Computed values

InAl₂N₂Sb [P3m1] by HSE06 (remark: doubtful: it includes the strain energy of another functional's geometry) -> formation enthalpy -0.18 eV/atom
Hg₃Zn₅S₆Te₂ [P3m1] by r²SCAN+SOC (remark: doubtful: it includes the strain energy of another functional's geometry) -> formation enthalpy -0.57 eV/atom
V₂CoGa [Immm] by MACE-MPA-0 (machine-learned potential) (remark: doubtful: it relaxed to a cell whose proportions differ from the given one's by over 8%) -> formation enthalpy -0.24 eV/atom
BaHgZn₂ [R3m] by RPA@r²SCAN -> formation enthalpy -0.23 eV/atom